compound; system; functional; remark; ¹³⁹La isotropic hyperfine coupling constant [MHz]; ¹³⁹La dipolar hyperfine term A_dip (A∥ = A_iso + 2A_dip) [MHz]
hexagonal lanthanum(III) oxide; vanadium atom occupying a La lattice site, charge +1, spin 1/2, about Cs symmetry, nucleus: La with 7 O at 2.33 to 2.72 Å, 3.4 Å from the atom with the most spin, mean of 2 alike; r2SCAN on HSE06 geometries; "hardly checked against measurements for such a metal; the isotropic part lacks core polarization"; 4.66; 0.35